DFT-HSE06 gives wurtzite-derived Mg2SbN3 (space group Cmc21, no. 36) (-0.8% uniaxial strain along [001]) a theoretical bandgap energy of 2.69 eV. DFT-PBEsol gives In7As2Sb5 (space group R3m, no. 160) (+0.75% uniaxial strain along [11-20]) an average strain perpendicular to the loading direction of -0.236 %. DFT-PBEsol predicts that Ti4PdHg (space group P4/mmm, no. 123) has a bulk modulus B of 138 GPa. DFT (LDA) gives H5NCl2 (space group Imm2) (at 4 GPa) a V/N of 10.9 Å³/atom. DFT-r2SCAN predicts that LiIBr2 (space group P63/mmc, no. 194) (-1% uniaxial strain along [1-100]) has an average strain perpendicular to the loading direction of 0.215 %. HSEsol gives Pt2Cu5Ni (space group I4/mmm) (+2% biaxial strain in the (100) plane, other dimensions held) a theoretical bandgap energy of 0.00 eV. DFT-r2SCAN gives RbY2InS4 (space group P-6m2, no. 187) (+1% biaxial strain in the (11-20) plane) a total (electronic + ionic) dielectric constant of 19.0. DFT-HSE06 predicts that MgCu2GeSe3Te (space group Cm, no. 8) has a theoretical min. direct gap of 1.123 eV and a hole effective mass mh* harmonically averaged over directions of 0.320 m₀. rVV10 gives Bi2S2Se (space group C2/m) a V/N of 28.0 Å³/atom. r²SCAN+D3(BJ)-ATM gives SrGeSeO6 (space group P312) a lowest optical-branch frequency at the BZ center (negative for an imaginary mode) of 130.6 cm⁻¹, an average high-frequency dielectric constant of 3.308, a zero-frequency electronic refractive index (directional average) of 1.819 and a linear birefringence (e-ray index minus o-ray index) of -0.156. PET-OMAD-S (machine-learned potential) gives Sc4MgZn3Sn4 (space group Imm2) a lowest optical-branch frequency at the BZ center (negative for an imaginary mode) of -42.15 cm⁻¹. r²SCAN+D3(BJ) gives Al2Ga2TeSSe4 (space group Pm, no. 6) a conduction-band effective mass of 0.18 m₀.